Within DFT (PBEsol), Cu2HgSiS4 in #121 is found to have a formation energy of -0.4 eV/atom. Within DFT (PBEsol), ordered YZrZn1.5Cd0.5 in #107 is found to have a formation energy of -0.3 eV/atom. Within HSE06 hybrid DFT, AuNiSn in #129 (remark: doubtful: it includes the strain energy of another functional's geometry) is found to have a formation energy of -0.1 eV/atom. AuCuInGaTe3Se in #1 was studied in PET-OMat-S (machine-learned potential), where its formation energy equals -0.3 eV/atom. Ti2PtAuIn2 in #187 was studied in vdW-DF, where its formation energy equals -0.3 eV/atom. Within DFT-LDA, HgAsP in #160 (remark: doubtful: it includes the strain energy of another functional's geometry) is found to have a formation energy of 0.1 eV/atom. L12 PtNi3 in #221 was studied in WC, where its formation energy equals -0.1 eV/atom. Within HSE06 hybrid DFT, ZrVMo in #156 is found to have a formation energy of 0.1 eV/atom. SrPt2Cu3 in #191 was studied in DFT-LDA (remark: doubtful: it includes the strain energy of another functional's geometry), where its formation energy equals -0.3 eV/atom. Within AM05, CoIr3Pt8 in #12 (remark: doubtful: it includes the strain energy of another functional's geometry) is found to have a formation energy of 0.0 eV/atom. Within r2SCAN+D4, BaAlP2O8 in P-3m1 is found to have a formation energy of -2.8 eV/atom. Within mBEEF, AlSe in Pnnm is found to have a formation energy of -0.8 eV/atom.